crystal	theory	remark	result
one CO molecule on free-standing graphene with a six-atom hole (one ring) whose 6 rim atoms each carry one H	transition-state theory on RPBE-D3(0) on r2SCAN+rVV10 geometries	not checked against measurements; rough, by a factor of ten or more; no tunnelling	log10(k/s⁻¹) for crossing the permeation barrier, per pore, from the gas at 1 bar and 25 °C -22.0; log10(k/s⁻¹) for crossing the permeation barrier, per pore, from the gas at 1 bar and 400 °C -7.0
one Ne atom on free-standing monolayer h-BN with a six-atom hole (one ring) whose 6 rim atoms each carry one H	transition-state theory on rev-vdW-DF2 on r2SCAN+rVV10 geometries	not checked against measurements; rough, by a factor of ten or more; no tunnelling	log10(k/s⁻¹) for crossing the permeation barrier, per pore, from the gas at 1 bar and 25 °C -6.1; log10(k/s⁻¹) for crossing the permeation barrier, per pore, from the gas at 1 bar and 400 °C 0.9
one NO molecule on free-standing monolayer h-BN with a six-atom hole (one ring) whose 6 rim atoms each carry one H	transition-state theory on HSE06-D3(BJ) on r2SCAN+rVV10 geometries	not checked against measurements; the molecule can also react with the sheet; rough, by a factor of ten or more; no tunnelling	log10(k/s⁻¹) for crossing the permeation barrier, per pore, from the gas at 1 bar and 25 °C -18.0; log10(k/s⁻¹) for crossing the permeation barrier, per pore, from the gas at 1 bar and 400 °C -4.9
single He atom on freestanding pristine 1L h-BN	transition-state theory on RPBE-D3(0) on r2SCAN+rVV10 geometries	not checked against measurements; rough, by a factor of ten or more; no tunnelling	log10(k/s⁻¹) for crossing the permeation barrier, per pore, from the gas at 1 bar and 25 °C -150.8; log10(k/s⁻¹) for crossing the permeation barrier, per pore, from the gas at 1 bar and 400 °C -63.2
single Cl atom on freestanding graphene with one C monovacancy	transition-state theory on r2SCAN+rVV10	not checked against measurements; the atom probably desorbs more easily than it passes; rough, by a factor of ten or more; no tunnelling	decimal logarithm of the 25 °C crossing rate in s⁻¹ over the through-sheet barrier from the as-landed state -56.3; log10 of the prefactor for crossing the barrier through the sheet in s⁻¹ (from where it lands, 25 °C) 12.0; decimal logarithm of the 400 °C crossing rate in s⁻¹ over the through-sheet barrier from the as-landed state -18.2; log10 of the prefactor for crossing the barrier through the sheet in s⁻¹ (from where it lands, 400 °C) 12.1
one Ar atom on free-standing monolayer h-BN with a four-atom hole (one N and its three neighbours) whose 6 rim atoms are replaced by O	transition-state theory on r2SCAN+rVV10	not checked against measurements; rough, by a factor of ten or more; no tunnelling	log10(k/s⁻¹) for crossing the permeation barrier, per pore, from the gas at 1 bar and 25 °C -16.0; log10(prefactor/s⁻¹) for single-pore barrier crossing from the gas (p = 1 bar, T = 25 °C) 5.6; log10(k/s⁻¹) for crossing the permeation barrier, per pore, from the gas at 1 bar and 400 °C -3.8; log10(prefactor/s⁻¹) for single-pore barrier crossing from the gas (p = 1 bar, T = 400 °C) 5.8
one Br atom on free-standing monolayer h-BN with a four-atom hole (one N and its three neighbours) whose 6 rim atoms are replaced by O	transition-state theory on HSE06-D3(BJ) on r2SCAN+rVV10 geometries	not checked against measurements; the atom probably desorbs more easily than it passes; rough, by a factor of ten or more; no tunnelling	decimal logarithm of the 25 °C crossing rate in s⁻¹ over the through-sheet barrier from the as-landed state -19.1; decimal logarithm of the 400 °C crossing rate in s⁻¹ over the through-sheet barrier from the as-landed state -2.2
one helium atom on suspended monolayer 1H-WS₂ with a single top-side sulfur vacancy	transition-state theory on r2SCAN+rVV10	not checked against measurements; rough, by a factor of ten or more; no tunnelling	log10(k/s⁻¹) for crossing the permeation barrier, per pore, from the gas at 1 bar and 25 °C -92.1; log10(prefactor/s⁻¹) for single-pore barrier crossing from the gas (p = 1 bar, T = 25 °C) 5.3; log10(k/s⁻¹) for crossing the permeation barrier, per pore, from the gas at 1 bar and 400 °C -37.1; log10(prefactor/s⁻¹) for single-pore barrier crossing from the gas (p = 1 bar, T = 400 °C) 6.0